Simulation summary

formula & symmetry & case & method & remark & result & observed \\
\hline
SnS:Na (N_Na = 10^18.5 cm⁻³, T_growth = 280 °C, anion share = 1) & - & - & VASP (PBEsol) & an upper limit & base-10 logarithm of the compensating charge per cubic centimeter 12 & - \\
OsMgSrO₆ & P3̄1c, trigonal & - & r2SCAN+rVV10 & - & net spin moment 0.00 μ_B/atom & - \\
Sn₂AuPd & P3̄m1, trigonal & - & r2SCAN & - & enthalpy of formation -0.33 eV atom⁻¹ & - \\
gadolinium scandium oxide (GdScO₃) & Pnma, orthorhombic & - & r2SCAN & - & maximum atomic magnetic moment μ_max 6.85 μ_B; μ0M 0.00 T; min(E_non-FM) − EFM -2 meV per magnetic atom & - \\
GaN: GaN with 1 Mg and 1 Zn added, and 2 Ga and 1 N removed, structure ab81bb & - & - & our DFT code (PBEsol) & - & net change in energy since the start -0.61 eV & - \\
TlBrCl & I4₁, tetragonal & - & r2SCAN+rVV10 & - & net spin moment 0.00 μ_B/atom & - \\
CuTcO4 & Fd-3m & - & r2SCAN & - & ρ 4.83 g/cm³; signed distance to the hull of all other phases (positive above) 53 meV per atom; cohesive energy (E_coh) 4.82 eV atom⁻¹ & - \\
disodium molybdate (Na₂MoO₄) & Fddd, orthorhombic & - & r2SCAN & - & ρ 3.27 g/cm³; cohesive energy (E_coh) 4.94 eV atom⁻¹ & Na2MoO4 (Fd-3m): density = 3.5 g/cm³ \\
ZrK₂Br₂Cl₄ & P4/mnc, tetragonal & - & r2SCAN+rVV10 & - & calculated Eg^dir 3.57 eV & - \\
LaPt3 & Pm-3m & (111) surface & PBE & - & electron work function 3.83 eV & - \\
VMnO₅ & Cm, monoclinic & - & r2SCAN+U & - & enthalpy of formation -1.69 eV atom⁻¹ & - \\
10 µm of 3C-Al3GaN4, doped to 1e16 cm⁻³ & - & - & PBEsol & - & mixing enthalpy ΔH_mix relative to the binaries 19.3 meV per atom & - \\